formula	system	theory	remark	adsorption energy E_ads before reaction (negative = exothermic) [eV]	reaction energy from separated reactants to product [eV]
chlorine-passivated Si(100)-2×1 surface with one chlorine atom on each dimer atom	etch step Cl2(g) → Cl (on a further Si) + Cl (on a further Si), with the surface's Si-Si parted (the first reaction of Cl2 near the C-Si back bond of (*Si)2CCl2; once the site has reacted with 1 Cl2; C in place of the reacting Si atom), 1.18 nm² surface cell	RPBE//r²SCAN+rVV10	not checked against measurements; includes the strain of a crowded layer	0.12	0.01